At the MACE-MPA-0 (machine-learned potential) level, Y2PdZnO6 (R-3, #148) shows an average volume per atom of 12.3 Å^3/atom.